DFT results

Calculations on a C atom (in a molecule with no bond to the surface; bonded to 2 O and C) of intact adsorbed acetic acid on amorphous SiO2 with 4.1 OH groups/nm² (0.69 nm⁻² coverage) with r2SCAN ΔSCF on r2SCAN+rVV10 geometries (remark: its lab check passed, but had no case like this; one small patch, and a learned potential made the glass; the surface is metastable, as it has a lower form) yield a core-level C 1s binding energy (from the vacuum level of the adsorbate-free surface, calibrated to one measured line) of 295.32 eV.